Calculated properties

an unsaturated bond on a C atom bonded to three Si atoms, close to the interface of SiO2 on the polar faces of 4H-SiC, model 2 (0.8 Å into the 4H-SiC from interface 2, the C face, (000-1), of 4H-SiC against SiO2, total charge 0, reaction: C• + H2 → C-H + H) was studied in HISS + transition-state theory with a kT/h prefactor (remark: one path at one site in one model; the same calculation in HSE06 missed its lab check), where its log10(k_reverse [s⁻¹]) at 125 °C, incl. ZPE equals 9.7 and its log10(k_reverse [s⁻¹]) at 400 °C, incl. ZPE equals 11.2.
a Ge dangling bond back-bonded to three Ge atoms near the Al2O3/Ge(001) interface (0.7 Å into the Ge from interface 1, the upper (001) face of Ge against Al2O3, total charge 0, reaction: Ge-H → bare Ge + H on a nearby anion) was studied in HSE06 + transition-state theory with a kT/h prefactor (remark: one path at one site in one model; not checked against measurements), where its log10(k_reverse [s⁻¹]) at 125 °C, incl. ZPE equals -1.8 and its log10(k_reverse [s⁻¹]) at 400 °C, incl. ZPE equals 4.5.